La2RuAlO6 (R-3), under uniaxial strain of -1.5% in the [0001] direction, other dimensions fixed by PBE => density of states within about 0.2 eV of the Fermi level 0.462 states/eV per atom, spin polarisation near the Fermi level -92.91 %, largest spin moment on one atom 0.735 μB, energy relative to the unstrained cell 2.376 meV/atom, uniaxial stress, positive in tension -3.949 GPa
Hf2ZrSe3Te3 (P3m1) by LDA => density of states within about 0.2 eV of the Fermi level 0.254 states/eV per atom